Simulation summary

[PBEsol] TaNb3As2Bi2 (Cm), -3% biaxial strain in the (010) plane: volume = 19.1 A^3/atom